Computed values

reaction 60/13 Al3Ta(s) + [Al(N(CH3)2)3]2(g) → 32/13 Al4C3(s) + 6 AlN(s) + 60/13 TaC(s) + 18 H2(g)
functional: r2SCAN+rVV10//rev-vdW-DF2
remark: this method missed its lab check, putting depositions too far uphill
electronic reaction energy: -13.32 eV
reaction free energy with each gas at 1 bar (200 °C): -26.38 eV
reaction free energy with each gas at 1 bar (300 °C): -28.23 eV
reaction free energy with each gas at 1 bar (400 °C): -30.14 eV

amorphous multicomponent oxide with In, Ga and Zn cations in a mole ratio of 2:2:1, O atom (bonded to 3 In and 1 Ga at 2.04 to 2.36 Å), quenched sample no. 6, free of defects
functional: LAK on r2SCAN geometries
remark: such values missed their lab check; a learned potential made the glass
quadrupole coupling C_Q of ¹⁷O: 2.73 MHz

free-standing HfO₂ slab (parent phase: monoclinic P21/c, orientation: (1̄11), cation layers: 5), 1 O replaced by 2 Cl apiece on each surface per 44 Å² cell
functional: r2SCAN+rVV10
remark: not checked against measurements
spacing between cation layers 1 and 2 (counted from the surface, mean of both faces): 3.116 Å
spacing between cation layers 2 and 3 (counted from the surface, mean of both faces): 3.141 Å

elementary step Ti(NH)I₂* + H* → Ti(NH)I* + HI* on N/Ti-terminated TiN(100)
functional: r2SCAN+rVV10//rev-vdW-DF2
remark: this method puts whole depositions too far uphill
reaction energy (each species adsorbed separately): 2.30 eV

neutral V atom interacting with a neutral Zr atom in vacuum, lowest state identified, negative values mean the zirconium end is negative
functional: scalar-relativistic r2SCAN
dipole moment (2 Å apart): 0.36 D

the gas-phase silylation TaI5 + SiH4 → Ta(SiH3)I4 + HI
functional: transition-state theory with Eckart tunneling on PBE0-D3(BJ)//ωB97X-D3(BJ)
remark: not checked against measurements
log10 of the rate constant in cm³ molecule⁻¹ s⁻¹ (100 °C, high-pressure limit): -26.7
log10 of the rate constant in cm³ molecule⁻¹ s⁻¹ (200 °C, high-pressure limit): -23.9
log10 of the rate constant in cm³ molecule⁻¹ s⁻¹ (300 °C, high-pressure limit): -21.9
log10 of the rate constant in cm³ molecule⁻¹ s⁻¹ (400 °C, high-pressure limit): -20.6

a-Al₂O₃ slab with 7.2 surface OH per nm², reaction O-H* + GaCl3 → O-GaCl2* + HCl, 1.11 nm² supercell
functional: ωB97M-V//r2SCAN+rVV10
remark: r2SCAN+rVV10 missed its lab check on barriers; includes a surface proton's move; one patch of a glass that a learned potential made; other bonds change too; the saddle covers only part of the step; the slab has a lower form
activation barrier (from the adsorbed state): 1.37 eV

pristine NiSi(010) in the Pnma setting with b as the smallest lattice parameter, C atom (bonded to 3 H and C; one of 2 alike) of intact adsorbed iPrOH, coverage 0.89 × 10¹⁴ cm⁻²
functional: PBEsol ΔSCF on r2SCAN+rVV10 geometries
remark: its lab check passed, but had no case like this; the thin slab distorts; the surface is metastable, as it has a lower form; the hole is probably overscreened in this small cell
core-level C 1s binding energy (from the Fermi level, calibrated to one measured line): 285.43 eV

interstitial C at the coincidence interface of Al-terminated θ-CuAl2(001) with two sheets of graphene, most stable interstitial site, one solute atom per 1.08 nm², matched at 3:20 surface cells, rotated by 15°, graphene strained by 3.5% and -0.4%
functional: r2SCAN+rVV10
remark: not checked against measurements; an idealized interface, with no sites tried inside the graphene
segregation energy from an interstitial site in bulk CuAl2 (negative if bound): 0.07 eV

conversion of aqueous [Ni(H₂O)₆]²⁺ to [Ni(C₆H₄N₃)(H₂O)₅]⁺ by uptake of C₆H₄N₃⁻ and loss of H₂O, ligand, in any protonation state: benzotriazole
functional: ωB97M-V/SMD//B3LYP-D4 with no outer waters
remark: this method missed its lab check; the method's mean absolute error on like measurements is 8.1 log units
log10 of the binding constant at 25 °C: 7.7
standard Gibbs energy of reaction at 25 °C: -44.0 kJ/mol

bare Co(0001) slab, reaction [C4H7O]* + HfCl4 → Cl* + [C4H7O]HfCl3* at a full inhibitor layer of butanal (bound by butanal → C4H7O* + ½ H2; 6.1 per nm²), less one molecule per cell,, 1.47 nm² supercell, gas pressure 10 Pa
functional: transition-state theory on r2SCAN+rVV10
remark: not checked against measurements; from a constrained structure, not a true saddle; the product can fall back, so it assumes a further step that takes 1 s; the reference layer relaxed to a lower form; the top may be a constrained point on the way into the layer; with estimated vibrations
log10 of the net rate per site in s⁻¹, ignoring competing reactions (150 °C): -3.9
log10 of the net rate per site in s⁻¹, ignoring competing reactions (250 °C): -3.3
log10 of the net rate per site in s⁻¹, ignoring competing reactions (350 °C): -4.4

gaseous GaH2(OEt)
functional: PBE0-D3(BJ)
shortest Ga-H distance (centre to ligand): 1.539 Å
longest Ga-H distance (centre to ligand): 1.550 Å
Ga-O distance (centre to ligand): 1.776 Å
intrinsic atomic orbital charge on the central Ga: 0.74 e
Bader charge on the central Ga: 1.38 e

Ga-substituted polar orthorhombic Hf₀.₅Zr₀.₅O₂ with Ga on 6.25% of cation sites and 1.56% of the O sites vacant to compensate it, (001) epitaxial film, -3% biaxial strain, alloy modeled by one Hf₁₅Zr₁₅Ga₂O₆₃ SQS
functional: r2SCAN+rVV10
remark: not checked against measurements
lattice constant a: 5.086 Å
lattice constant b: 4.876 Å
lattice constant c: 5.160 Å

tetragonal HfO₂ in P42/nmc with non-compensating O vacancies at 1.56% of the O sites, coherent with the polar phase's (111) plane at 0% biaxial strain, in its own energetically preferred orientation, Hf₃₂O₆₃ simulation cell
functional: DFT (LDA)
remark: the same calculation in r2SCAN+rVV10 missed its lab check; functionals disagree widely
mean static permittivity (at fixed strain): 59.9
static permittivity normal to the film (at fixed strain, with its fourfold axis at about 55° to the film's normal): 61.9
lowest principal static permittivity (at fixed strain): 18.1
middle principal static permittivity (at fixed strain): 74.6
highest principal static permittivity (at fixed strain): 87.1

bare Ge(100), with buckled dimers (p(2×2)), surface Ge atom (bonded to 3 Ge, and to F of the adsorbate; 0.4 Å below the adsorbate-free surface's top heavy atom) beside reacted XeF2 (split into Xe (with no bond to the surface) and 2 × F (on Ge)), coverage 0.78 per nm²
functional: HSE06 ΔSCF on r2SCAN+rVV10 geometries
remark: its lab check passed, but had no case like this; a 3p hole stands in for the 3d one; other products may be lower
core-level Ge 3d5/2 binding energy (from the vacuum level of the adsorbate-free surface, calibrated to one measured line): 34.12 eV
core-level Ge 3d5/2 binding-energy shift (relative to the substrate's own line): 0.30 eV

gaseous Nb(NtBu)(OEt)3
functional: PBE0-D3(BJ)
Nb-N distance (centre to ligand): 1.751 Å
Nb-O distance (centre to ligand): 1.901 Å
intrinsic atomic orbital charge on the central Nb: 1.57 e
Bader charge on the central Nb: 2.60 e

free-standing Hf₀.₅Zr₀.₅O₂ slab (parent phase: monoclinic P21/c, orientation: (010), cation layers: 6), alternating Hf and Zr planes, 1 O adsorbed as peroxide on each surface per 27 Å² cell
functional: LDA on r2SCAN+rVV10 geometries
remark: not checked against measurements
surface energy (mean of both faces, relative to the crystal and free O2 at 0 K): 1.3 J/m2
energy relative to the bulk monoclinic (P21/c) phase and free O2 at 0 K: 369.9 meV per cation
energy change from the bare film (per O added as a peroxide, taking up O2, negative if favorable): -0.512 eV
magnitude of the difference between its faces' vacuum levels: 0.01 eV

vapor-phase elimination of atomic Cl from MoCl₅(NCO) to give MoCl₄(NCO)
functional: B2GP-PLYP-D3(BJ)//ωB97X-D3(BJ)
remark: not checked against measurements
bond dissociation energy at 0 K: 1.73 eV

amorphous Ga-Zn mixed oxide with a molar Ga-to-Zn ratio of 5:1, Ga atom (bonded to 4 O; 3.32 Å from the defect) at interstitial H (charge +1; as a hydroxyl; nearest metals Ga at 2.4 Å, Zn at 2.4 Å, Ga at 2.6 Å, Ga at 3.1 Å and Ga at 3.2 Å)
functional: LAK on r2SCAN geometries
remark: such values missed their lab check; a learned potential made the glass
quadrupole coupling C_Q of ⁷¹Ga: -17.6 MHz

single Rh atom adsorbed on Mo(110) precovered with a (2×1) half monolayer of O in threefold hollows
functional: r2SCAN+rVV10
remark: this method missed its lab check on barriers; the adatom is metastable, as it's lower once it enters or rearranges the surface
hopping diffusion barrier in the easiest direction: 0.890 eV

interstitial O in amorphous In-Ga oxide (In:Ga = 1:2), at a site where it rests at charge 0 as a peroxide ion, with O bonded to Ga at 1.95 Å, In at 2.20 Å, and O bonded to Ga at 2.02 Å, In at 2.17 Å
functional: hybrid DFT (HSE06)
remark: a learned potential made the glass; not checked against measurements, and a related check on crystals missed; a single hole may be bound too weakly; one site in one model
effective correlation energy U: -0.61 eV

aqueous oxidation of the Si-Sb bond of SiH2(OH)-SbH2 (a cluster model of antimony-doped silicon) by H2O2, microsolvated by 3 additional H2O, c(etchant) = 1 mol/L, oxidation in multiple steps
functional: LC-ωPBE-D3(BJ)/SMD//B3LYP-D4
remark: this method missed its lab check; in ωB97M-V/SMD it lies below a neighboring minimum, so is no barrier from that side
Gibbs energy of the first transition state relative to the separated reactants (Si-O forms and H transfer, 25 °C): 76.5 kJ/mol

Rh(CH₂CHCH₂)₂ on Rh(211)
functional: r2SCAN+rVV10//rev-vdW-DF2
remark: the same calculation in rev-vdW-DF2 missed its lab check; the slab's lower magnetic state isn't used
formation energy (against Rh(s), CH4(g) and H2(g)): 3.79 eV

H_O (one H on an O site) in amorphous In₂O₃, per-site values, averaged
functional: DD-PBE0
remark: a learned potential made the glass; not checked against measurements; only 7 of 21 sites gave a value; leaves out sites that trap nothing, so probably too deep for the whole film; some of its traps are shallow in r2SCAN, and may ionise in a larger cell
transition level below conduction band (+1/-1): -0.87 eV
transition level below conduction band (+1/-1, after any downhill hop at each charge): -1.13 eV